SmTl (Pm-3m) was studied in PBEsol, Reuss's bound at 300 K, where its B_R (300 K, PBEsol) equals 58 GPa.
Within PBEsol, Reuss's bound at 300 K, hexagonal C1 P1 Ti2 (P6_3/mmc) is found to have a B_R (300 K, PBEsol) of 190 GPa.
orthorhombic B2 C4 Ca1 (Amm2) was studied in PBEsol, Reuss's bound at 300 K, where its B_R (300 K, PBEsol) equals 110.9 GPa.
cubic Sm-Er-Tl compound Sm3Er3Tl2 (Im-3m) was studied in PBEsol, Reuss's bound at 300 K, where its B_R (300 K, PBEsol) equals 50.5 GPa.
orthorhombic Mo2NiAl2B2 (molybdenum nickel aluminum boride) (Cmmm) was studied in PBEsol, Reuss's bound at 300 K, where its B_R (300 K, PBEsol) equals 211.4 GPa.
Within PBEsol, Reuss's bound at 300 K, hexagonal As2 Lu3 Pd3 Sb1 (P-62m) is found to have a B_R (300 K, PBEsol) of 114 GPa.
K4P3 (Cmcm) was studied in PBEsol, Reuss's bound at 300 K, where its B_R (300 K, PBEsol) equals 15.6 GPa.